SevenNet-0+D3(BJ) (machine-learned potential) gives the tungsten molybdenum sulfide WMo₃S₈ (Pmm2) a shear modulus (Hill average) of 32.98 GPa, a Young's modulus (Hill average) of 85.76 GPa and a Poisson's ratio (Hill average) of 0.300.
PET-MAD-S 1.6 (machine-learned potential) predicts that the tin silicide Sn₅Si₁₁ (Pm) has a shear modulus (Hill average) of 37.83 GPa, a Young's modulus (Hill average) of 95.51 GPa, a Poisson's ratio (Hill average) of 0.263, a Vickers hardness (empirical estimate) of 5.712 GPa, a longitudinal speed of sound in a polycrystal of 5.521 km/s and a transverse speed of sound in a polycrystal of 3.133 km/s.
SevenNet-0 (machine-learned potential) predicts that Mg₁₀GeBi (C2) has a shear modulus (Hill average) of 7.00 GPa and a Young's modulus (Hill average) of 19.80 GPa.
PET-OMat-S (machine-learned potential) predicts that HgCdSSe (Pmm2) has a shear modulus (Hill average) of 15.51 GPa, a Young's modulus (Hill average) of 41.87 GPa, a Poisson's ratio (Hill average) of 0.350, a longitudinal speed of sound in a polycrystal of 3.294 km/s, a transverse speed of sound in a polycrystal of 1.582 km/s and an elastic Debye temperature of 173.6 K.
PBE+D3(BJ) predicts that Ti₂CS₂ (I4/mmm) has a shear modulus (Hill average) of 43.54 GPa, a Young's modulus (Hill average) of 107.3 GPa, an elastic constant C11 of 296.4 GPa, an elastic constant C12 of 87.26 GPa, an elastic constant C13 of 20.44 GPa and an elastic constant C33 of 36.46 GPa.
MACE-MPA-0 (machine-learned potential) gives Sb2Sn2O7 (Fd-3m) a shear modulus (Hill average) of 73.60 GPa, a Young's modulus (Hill average) of 189.6 GPa, an elastic constant C11 of 258.2 GPa, an elastic constant C12 of 94.95 GPa, an elastic constant C44 of 68.69 GPa and a Poisson's ratio (Hill average) of 0.288.
LDA predicts that lithium indium oxide (P4/nmm) has a shear modulus (Hill average) of 44.60 GPa, a Young's modulus (Hill average) of 118.8 GPa, an elastic constant C11 of 174.0 GPa, an elastic constant C12 of 65.32 GPa and an elastic constant C13 of 86.68 GPa.
MACE-MPA-0 (machine-learned potential) predicts that copper gallium sulfide (P3m1) has a shear modulus (Hill average) of 24.97 GPa, a Young's modulus (Hill average) of 66.64 GPa, an elastic constant C11 of 106.2 GPa, an elastic constant C12 of 56.59 GPa, an elastic constant C13 of 38.57 GPa and an elastic constant C33 of 122.6 GPa.